{"formula": "monoclinic BaCuCrTeS2", "sg": "P2_1/m", "xc": "MS-PBEl", "net magnetic moment [μB/atom]": 0.5}
{"formula": "rutile TiO2", "sg": "P42/mnm", "case": "Se substituting for Ti, 1 in 8", "xc": "DFT-r2SCAN", "lattice constant a [Å]": 4.654, "lattice constant c [Å]": 2.990, "mean distance from the doped site to its 6 nearest neighbours [Å]": 2.077, "change in volume per atom [%]": 3.740}
{"formula": "orthorhombic In3Ga5P5As3", "sg": "Pmm2", "case": "neutral V_{As} center (next to 2 Ga and 2 In), 32 atoms/cell", "xc": "DFT-r2SCAN", "remark": "doubtful", "net spin moment of the cell [μB]": 0.333, "largest spin moment on one atom [μB]": 0.034}
{"formula": "monoclinic NbPd", "sg": "C2/m", "xc": "WC", "computed band gap [eV]": 0.0}
{"formula": "tetragonal Zr2Si", "sg": "I4/mcm", "xc": "TM", "density of states within about 0.4 eV of the Fermi level [states/eV per atom]": 0.591}
{"formula": "CsRbSb2S4", "sg": "C2", "xc": "DFT-HSE06", "shortest distance between two atoms [Å]": 2.417}
{"formula": "tetragonal Ag2CuSn", "sg": "P4/mmm", "xc": "DFT-r2SCAN", "lattice constant a [Å]": 4.048, "lattice constant c [Å]": 4.223}
{"formula": "monoclinic Au6Ag2In(100) surface", "sg": "C2/m", "case": "slab thickness = 8.7 Å", "xc": "DFT-r2SCAN", "surface energy [J/m2]": 1.0}
{"formula": "LaBiO3", "sg": "R-3", "xc": "DFT-r2SCAN", "formation energy [eV/atom]": -2.5}
{"formula": "cubic NaH(001) surface", "sg": "Fm-3m", "case": "slab thickness = 14.3 Å", "xc": "r2SCAN+D3(BJ)", "electron affinity [eV]": 0.6}
{"formula": "triclinic In2PbCl2Br2", "sg": "P-1", "xc": "DFT-HSE06", "computed widest gap near the Fermi level [eV]": 2.476, "computed gap between filled and empty levels [eV]": 2.476}
{"formula": "monoclinic Ta2Te3", "sg": "C2/m", "case": "two-dimensional crystal, number of layers: 1", "xc": "r2SCAN+D3(BJ)", "work function [eV]": 4.7}
{"formula": "karrooite (MgTi2O5)", "sg": "Cmcm", "case": "Ta_{Mg} center, 1 of 6 replaced", "xc": "DFT-HSE06", "remark": "doubtful", "net spin moment of the cell [μB]": 3}
{"formula": "rhombohedral Zr3N", "sg": "R-3c", "xc": "DFT-PBEsol", "formation energy [eV/atom]": -1.0}
{"formula": "orthorhombic CdSnAsSb", "sg": "I2_12_12_1", "case": "neutral Sb_{i} center, 32-atom supercell, referenced to the pure elements", "xc": "DFT-r2SCAN", "formation energy [eV]": 2.8}
{"formula": "Sc5Se4S", "sg": "Immm", "case": "(010) surface, 5.3 Å film", "xc": "HSE12s", "computed band gap [eV]": 0.0}
{"formula": "Ag2GeS2Te", "sg": "Imm2", "case": "(100) surface, 8.3 Å film", "xc": "r2SCAN+SOC", "remark": "doubtful: it includes the strain energy of another functional's geometry", "surface energy [J/m2]": 0.3}
{"formula": "hexagonal MgNi6As4", "sg": "P-6m2", "xc": "DFT-HSE06", "remark": "doubtful: it includes the strain energy of another functional's geometry", "formation energy [eV/atom]": -0.4}
{"formula": "tetragonal Nb5Mo3(110) surface", "sg": "P4/mmm", "case": "slab thickness = 11.3 Å", "xc": "DFT-HSE06", "density of states within about 0.2 eV of the Fermi level [states/eV per atom]": 0.708}
{"formula": "TlSbSe2", "sg": "P1", "case": "neutral Sb-on-Se antisite (site 1 of 4), 32-atom cell, from the pure elements", "xc": "DFT-HSE06", "remark": "doubtful: it includes the strain energy of another functional's geometry", "formation energy [eV]": 1.6}
{"formula": "Li2CaBr4", "sg": "C2/m", "case": "(110) surface, 12.1 Å film", "xc": "HISS", "electron affinity [eV]": 2.1}
{"formula": "tetragonal Sr2PtNi3Sb4", "sg": "P-4m2", "xc": "WC", "density of states within about 0.4 eV of the Fermi level [states/eV per atom]": 0.585}
{"formula": "trigonal Cd3S2Te(11-20) surface", "sg": "P3m1", "case": "slab thickness = 10.7 Å", "xc": "mTASK", "electron affinity [eV]": 3.0}
{"formula": "AlCl3", "case": "Sn_{Al} center in a sheet, 1 of 8 replaced", "xc": "DFT-PBEsol", "ionization energy [eV]": 5.8}